When Cs2PbBr4 [No. 12] is calculated with HSE06, the computed minimum direct band gap is 3.904 eV.